We ran r2SCAN+rVV10 on the etch step (*Ge)(*Si)Si(OH)2 + H2O(g) + H2O(g) → (*Si)Si(OH)3 + *GeH + H2O(g) (H2O breaking the Si-Ge back bond, with a second H2O as the proton's relay; once the site has reacted with 1 H2O) on Si0.5Ge0.5(100)-(2×1), with one H on each dimer atom (at the Si that starts bonded to O at 1.64, O at 1.65, Si at 2.36 and Ge at 2.40 Å, whose 2.40 Å bond breaks, 1.22 nm² cell) (remark: one random arrangement of the alloy) and found that its d(Si–O) of the new bond in the product is 1.64 angstrom and its d(Ge–H) of the new bond in the product is 1.54 angstrom. When a Zn atom (bonded to 4 O; 3.70 Å from the defect) at an O vacancy holding two H (charge 0; as two H on metals; the missing O was bonded to 1 In, 1 Ga and 1 Zn; nearest metals Ga at 1.8 Å, Zn at 1.9 Å, In at 2.2 Å, Ga at 3.2 Å and Ga at 3.5 Å) in amorphous In-Ga-Zn-O (In:Ga:Zn = 3:2:1) is calculated with DFT-r2SCAN (remark: not checked against measurements; a learned potential made the glass; with the core hole its sign may differ), the Zn 1s binding energy shift without final-state effects, relative to the Zn average in the defect-free film is 0.29 eV and the initial-state zinc 1s core-electron binding energy minus that of the same atom without the defect is 0.07 eV. We ran RPBE on diffusion of W along the Σ3 (112) symmetric tilt grain boundary with a [1-10] tilt axis in bcc Mo (remark: the same calculation in r2SCAN missed its lab check) and found that its E(substitutional W) − E(most stable W state there) is 0.00 eV and its relative stability of the W_Mo–V_Mo pair (energy above the most stable W state there) is 2.46 eV. We ran HISS on the (Be_Ga–Mg_Ga) defect complex in wurtzite GaN (total spin moment of 0 μB in the 0 charge state and 1 μB in the -1 charge state) (remark: one charge is never the lowest (negative U); the spin is unsure; the carrier changes its orbital on the way; one vibration describes it poorly; from an extrapolated curve; such barriers missed their lab check, and real ones can be far lower) and found that its height of the crossing point above the initial-state minimum in the configuration coordinate diagram, electron capture at q = 0 is 0.07 eV. We ran LAK on r2SCAN geometries on SiGe:S (F-43m, [S] = 1.5×10²¹ cm⁻³, 6.25% of the Ge sublattice) (ordered alloy, periodic dopants in charge state q = 0, undoped lattice parameters from r2SCAN, w/o SOC) (remark: not checked against measurements; its carriers are neither clearly free nor bound) and found that its calculated mean height above the valence band edge of the impurity band in the forbidden gap is 1.10 eV, its calculated lower edge of the in-gap impurity band relative to the VBM is 0.67 eV, its calculated E_top − E_VBM for the impurity band in the gap is 1.29 eV, its fractional occupation of the impurity band in the band gap is 98 %, its fraction of the in-gap impurity band localized on S is 15 % and its contribution of the atoms neighboring S to the in-gap impurity band is 38 %. When the reaction SiCl4* → SiCl3* + Cl* on Si-terminated tetragonal WSi2(112) precovered with 2.4 O per nm² (1.24 nm² cell) is calculated with harmonic transition-state theory on rev-vdW-DF2 (remark: this method missed its lab check on clean surfaces' barriers; the layer rearranges into a lower form than its reference; the layer has a lower arrangement that the search missed; counts from the reactant's rearranged layer; the top may be too high, as its layer is in a higher form than the reactant's), the log10 k_fwd (s⁻¹) at 200 °C is 3.4, the log10 k_fwd (s⁻¹) at 300 °C is 5.0 and the log10 k_fwd (s⁻¹) at 400 °C is 6.1. When the (As_C–Be_C) defect complex in diamond (C) (most stable configuration of each charge state) is calculated with DD-r2SCAN, the relaxation volume for q = +1, EF at the VBM is 10.8 Å^3, the relaxation volume of the defect with charge +1, electron chemical potential at the CBM is 11.7 Å^3, the strain derivative of the defect formation energy, dE_f/dε, for biaxial tension in the (001) plane, q = +1, EF at the VBM is -567 meV/%, the lowest slope of formation energy vs. tensile strain among defect orientations, uniaxial stress along [110], charge +1, Fermi level at the valence band maximum is -412 meV/% and the max ∂E_form/∂ε for [110] uniaxial stress, tension positive, maximum taken over orientations, charge state q = +1, εF = VBM is -149 meV/%. We ran r2SCAN+rVV10//rev-vdW-DF2 on the reaction Si2H6* → 2 SiH3* on Co/Si-terminated CoSi(100) precovered with 2.6 acac per nm² (1.56 nm² cell, acac: acetylacetonate) (remark: the same calculation in rev-vdW-DF2 missed its lab check on clean surfaces' barriers; the barrier may be too high, as the path starts above the reactants' lowest state; the slab's lower magnetic state isn't used; the clean surface's cell may differ in width) and found that its change in apparent activation energy relative to the clean surface, both measured from the gas phase is 2.60 eV. When an N atom (bonded to 5 Ti at 2.07 to 2.14 Å; in the electrode's outer plane) in a stack of TiN(001)–amorphous Ta2O5–TiN(001) junction is calculated with PBEsol ΔSCF on r2SCAN geometries (remark: atoms' shifts narrowly missed their lab check; one small model of the interface), the N 1s core-electron binding energy (CEBE) from the Fermi level, with one-line calibration to experiment is 396.84 eV, the relative N 1s binding energy (mean line inside the electrode set to zero) is -0.55 eV, the ΔEB(N 1s, initial state) relative to the electrode interior mean is -0.45 eV and the final-state relaxation contribution to the N 1s binding-energy shift with respect to the average line inside the electrode is -0.10 eV. When interstitial Co in HfSiO4 (I41/amd) is calculated with DD-RSH-CAM (remark: a lower state may be missing; this method missed its lab check on levels), the PL band width W(300 K) for hole capture by the +1 state is 0.73 eV. When the (Ti_Al–Zn_Al) defect complex in 2H-AlN (charge -1, spin 1/2, about Cs symmetry, nucleus: Ti with 4 N at 1.90 to 2.10 Å, part of the defect and with the most spin) is calculated with PBEsol on HSE06 geometries (remark: not checked against measurements), the ⁴⁷Ti QCC is 23.7 MHz. We ran LC-ωPBE-D3(BJ)/SMD//B3LYP-D4 on the cleavage by HF jointly with H3O⁺ in water of the Si-O bond linking Si(OH)3 and OSi(CH3)3 in a cluster model of a silylated oxide or low-k film (reactants plus 3 explicit H2O, preformed etchant complex conc. 1 M, associative mechanism) (remark: this method missed its lab check) and found that its G(INT3, adduct) − G(separated reactants) at 25 °C is 35.6 kJ/mol, its Gibbs free energy change at 25 °C on going from the separated reactants to transition state 4 (breaking of the Si-O bond) is 42.8 kJ/mol and its product-complex free energy at 25 °C, referenced to the free reactants is 20.8 kJ/mol. We ran ωB97M-V/SMD//B3LYP-D4 with no outer waters on the aqueous [CdBr(H2O)5]⁺ ion (dist. oct., spin mult. 1) and found that its highest occupied molecular orbital (HOMO) energy is -9.603 eV, its lowest unoccupied MO energy (orbital may be spatially diffuse) is 0.294 eV, its continuum solvation energy is -355.9 kJ/mol and its dipole moment about the center of mass is 13.13 D. We ran r2SCAN+rVV10 on a V_S carrying 2 extra H atoms near the amorphous HfO2/single-layer WS2 interface (z = 1.5 Å into the WS2 monolayer, with z = 0 at interface 1) (remark: one site in one model; its depth differs with its charge; the same calculation in HSE06 missed its lab check) and found that its ε(0/-1) − E_VBM (monolayer WS2) is 1.68 eV. When the reaction Cd(NH3)* + 2 F* → Cd vacancy + CdF2(NH3)(g) at a top Cd atom (originally bonded to 7 F) on (111) facet of CdF2 (in-plane supercell area: 1.50 nm2) is calculated with HSE06-D3(BJ)//r2SCAN+rVV10 (remark: not checked against measurements), the energy cost of releasing the etch product from the surface into the gas phase is 4.50 eV. We ran DFT-r2SCAN on Fe on Zn's site in MgZnO2 (Pmc21) (an ordered alloy) and found that its nearest-neighbor Fe-O distance (charge state 0) is 1.99 angstrom and its displacement of Fe from the lattice site in charge state 0 is 0.05 angstrom.